{"formula": "NbRhPt4", "sg": "Cmmm", "xc": "DFT (r2SCAN)", "resistivity times mean free path along worst axis [×10⁻¹⁶ Ω m²]": 15.8, "spin polarisation of current [%]": -3}